DFT results

formula; symmetry; functional; heat of formation [eV per atom]; experiment
Ag7Cr4O16; #166; DFT-r2SCAN; -1.2; -
MnP-type NiGe; -; DFT-PBEsol; -0.4; -
Ga17Sn6SbO40; #1; r2SCANh; -1.9; -
SrLaWReN6; #146; DFT-r2SCAN; -0.9; -
K3Ir2H9; #167; DFT-r2SCAN; -0.4; -
Ti2CBi2; #166; DFT-r2SCAN; -0.5; -
Ac2FeAlO6; #148; r2SCAN+U; -3.3; -
Zn3MoN4; #61; DFT-r2SCAN; -0.3; -
Al2Zr2Ti2Se4S7; #164; vdW-DF3-opt2; -1.3; -
Mg9Sb2PN3; #123; DFT-r2SCAN; -0.8; -
Sr3Ru5O15(O2); #2; DFT-r2SCAN; -1.6; -
Ba2ZnS3; #62; DFT-r2SCAN; -2.0; -
ZnTe; Pnnm; r2SCAN+rVV10; -0.5; ZnTe (zincblende (B3), F-43m): formation enthalpy = -120 kJ/mol, or -0.624 eV/atom (298 K)
Ni(IO3)2; #143; r2SCAN+U; -0.6; Ni(IO3)2 (phase not stated): formation enthalpy = -116.9 kcal/mol (298 K)
Pt8AsTe7; R3m; DFT-r2SCAN; -0.4; -
MgCdZn2Te4; I-4; r2SCAN+rVV10; -0.6; -